Computed values

| formula | space group | case | theory | lowest q = 0 optical phonon frequency ν$_{opt}$ (minus sign if imaginary) [cm^-1] |
|---|---|---|---|---|
| In$_4$TeSe$_2$S | Cm | ε$_{biax}$ = -3% in the (100) plane | HSE06+D3(BJ) | 40.63 |